First-principles data

- SrPbZr2O6 (Pmm2): PBE+U average volume per atom 14.8 A^3/atom